* surface-fluorinated β-Ga2O3(010), 11.6 F nm⁻², top Ga atom (originally bonded to 3 F and 2 O) carrying 1 TMEDA (TMEDA = tetramethylethylenediamine), 1.37 nm² surface cell: r2SCAN+rVV10 (remark: the surface is metastable, as it has a lower form) Ga Bader charge 2.03 e, total ligand charge from Bader analysis 0.41 e, outward relaxation of the Ga atom 0.23 angstrom, shortest Ga–surface bond length 1.87 angstrom, remaining surface coordination of the Ga atom, ligands excluded 5
* GaF3(01-12) surface at its five-coordinated site, top Ga atom (originally bonded to 5 F) carrying 3 hfac (the surface has 3 F fewer), 2.01 nm² surface cell: r2SCAN+rVV10 (remark: a state may be metastable; crowded by its periodic images) Ga Bader charge 2.24 e, total ligand charge from Bader analysis -2.09 e, outward relaxation of the Ga atom 1.55 angstrom, shortest Ga–surface bond length 1.88 angstrom, remaining surface coordination of the Ga atom, ligands excluded 3